When GeMg₄O₅ [I4/mmm] is calculated with MACE-MPA-0 (machine-learned potential), the volume is 10.8 Å³/atom.